Computed values

LaFe2O5 (Pbam)
functional: r²SCAN+U
remark: the magnetic order is undecided
max. atomic moment: 3.81 Bohr magnetons
volume magnetization μ_0M: 0.06 T
absolute value of the spin polarization at E_F: 47 %
energetic preference for ferromagnetism over the lowest-lying alternative ordering: -98.3 meV per magnetic atom

BaLaZr3Os2SnS (P4/nmm)
functional: r2SCAN
remark: the magnetic order is undecided
max. atomic moment: 0.25 Bohr magnetons
volume magnetization μ_0M: 0.00 T
absolute value of the spin polarization at E_F: 37 %
energetic preference for ferromagnetism over the lowest-lying alternative ordering: -6 meV per magnetic atom

CdZnMn₂Te₄ (I-42m)
functional: r²SCAN+rVV10
max. atomic moment: 4.33 Bohr magnetons
volume magnetization μ_0M: 0.00 T
energetic preference for ferromagnetism over the lowest-lying alternative ordering: -69 meV per magnetic atom

MnFeVSb₂(PO₄)₆ (R3)
functional: r²SCAN+U
max. atomic moment: 4.37 Bohr magnetons

iron palladium (FePd) (C2/m)
functional: r2SCAN
max. atomic moment: 3.24 Bohr magnetons
volume magnetization μ_0M: 1.43 T
absolute value of the spin polarization at E_F: 51 %
energetic preference for ferromagnetism over the lowest-lying alternative ordering: 19 meV per magnetic atom
expt.: FePd (CuAu (L1_0) type, ordered, P4/mmm): ordered moment 2.9 μB (for Fe, extrapolated to 0 K, neutron diffraction and magnetization); FePd (L1_0, P4/mmm): saturation magnetisation 1.382 T (298 K)

La₇Au₃ (P6₃mc)
functional: r2SCAN
remark: the magnetic order is undecided
max. atomic moment: 0.08 Bohr magnetons
volume magnetization μ_0M: 0.02 T
absolute value of the spin polarization at E_F: 9 %
energetic preference for ferromagnetism over the lowest-lying alternative ordering: 4 meV per magnetic atom

BaIrO4 (P-1)
functional: r2SCAN
remark: the magnetic order is undecided
max. atomic moment: 0.32 Bohr magnetons
volume magnetization μ_0M: 0.00 T
energetic preference for ferromagnetism over the lowest-lying alternative ordering: -1 meV per magnetic atom

CoPt₄Ga₂ (Ibam)
functional: r2SCAN
max. atomic moment: 2.08 Bohr magnetons
volume magnetization μ_0M: 0.00 T
absolute value of the spin polarization at E_F: 0.00 %
energetic preference for ferromagnetism over the lowest-lying alternative ordering: -8 meV per magnetic atom

CoRh₂Zn (P4/mmm)
functional: r2SCAN
max. atomic moment: 2.40 Bohr magnetons
volume magnetization μ_0M: 0.82 T
absolute value of the spin polarization at E_F: 57 %
energetic preference for ferromagnetism over the lowest-lying alternative ordering: 175 meV per magnetic atom

NiRh3 (Cmcm)
functional: r2SCAN
max. atomic moment: 1.06 Bohr magnetons
volume magnetization μ_0M: 0.69 T
absolute value of the spin polarization at E_F: 21 %
energetic preference for ferromagnetism over the lowest-lying alternative ordering: 13 meV per magnetic atom

BaGd₃YSi₃O₁₃ (P6₃)
functional: r2SCAN
remark: the magnetic order is undecided
max. atomic moment: 6.84 Bohr magnetons
volume magnetization μ_0M: 0.00 T
energetic preference for ferromagnetism over the lowest-lying alternative ordering: -1 meV per magnetic atom

VCoSb (Pmm2)
functional: r2SCAN
max. atomic moment: 1.80 Bohr magnetons
volume magnetization μ_0M: 0.24 T
absolute value of the spin polarization at E_F: 100 %
expt.: VCoSb (C1_b half-Heusler, F-43m): saturation moment per atom 0.06 μB

V₄O₉ (C2/m)
functional: r²SCAN+U
remark: the magnetic order is undecided
max. atomic moment: 0.68 Bohr magnetons
volume magnetization μ_0M: 0.13 T
energetic preference for ferromagnetism over the lowest-lying alternative ordering: -1 meV per magnetic atom

Mn5Si3B (Cmc21)
functional: r2SCAN
max. atomic moment: 2.93 Bohr magnetons
volume magnetization μ_0M: 1.42 T
absolute value of the spin polarization at E_F: 6 %
energetic preference for ferromagnetism over the lowest-lying alternative ordering: 29 meV per magnetic atom

Co₅Rh₆Ge (P-3m1)
functional: r2SCAN
max. atomic moment: 2.16 Bohr magnetons
volume magnetization μ_0M: 0.95 T
absolute value of the spin polarization at E_F: 32 %
energetic preference for ferromagnetism over the lowest-lying alternative ordering: 17 meV per magnetic atom

CeUSb₂ (P-3m1)
functional: r2SCAN
max. atomic moment: 2.65 Bohr magnetons
volume magnetization μ_0M: 0.35 T
absolute value of the spin polarization at E_F: 96 %
energetic preference for ferromagnetism over the lowest-lying alternative ordering: 10 meV per magnetic atom

Gd₂YO₃ClF₂ (P4/nmm)
functional: r²SCAN+rVV10
max. atomic moment: 6.85 Bohr magnetons
volume magnetization μ_0M: 0.00 T
energetic preference for ferromagnetism over the lowest-lying alternative ordering: -4 meV per magnetic atom

V₁₄Si₅O₂₄ (P-3m1)
functional: r2SCAN
remark: the magnetic order is undecided
max. atomic moment: 2.12 Bohr magnetons
volume magnetization μ_0M: 0.00 T

Rb₂Na (P6₃/mmc)
functional: r²SCAN+rVV10
max. atomic moment: 0.08 Bohr magnetons
volume magnetization μ_0M: 0.00 T
absolute value of the spin polarization at E_F: 6 %
energetic preference for ferromagnetism over the lowest-lying alternative ordering: 20 meV per magnetic atom

CuSc₃O₆ (P-1)
functional: r2SCAN
max. atomic moment: 0.08 Bohr magnetons
volume magnetization μ_0M: 0.00 T
energetic preference for ferromagnetism over the lowest-lying alternative ordering: 2 meV per magnetic atom

MnIr₅ (P2/m)
functional: r2SCAN
max. atomic moment: 3.55 Bohr magnetons
volume magnetization μ_0M: 0.00 T
absolute value of the spin polarization at E_F: 0.00 %
energetic preference for ferromagnetism over the lowest-lying alternative ordering: -148 meV per magnetic atom

Na₂Fe₂Co₅Ni₃P₆ (P-4m2)
functional: r2SCAN
max. atomic moment: 1.73 Bohr magnetons
volume magnetization μ_0M: 0.00 T
absolute value of the spin polarization at E_F: 0.00 %

Mn₃Pt₇Au₂ (C222₁)
functional: r2SCAN
max. atomic moment: 4.15 Bohr magnetons
volume magnetization μ_0M: 0.85 T
absolute value of the spin polarization at E_F: 1 %
energetic preference for ferromagnetism over the lowest-lying alternative ordering: 18 meV per magnetic atom

Cd₆Zr₇Tc(BO₃)₁₄ (R-3)
functional: r2SCAN
remark: the magnetic order is undecided
max. atomic moment: 3.60 Bohr magnetons
volume magnetization μ_0M: 0.08 T
energetic preference for ferromagnetism over the lowest-lying alternative ordering: -1 meV per magnetic atom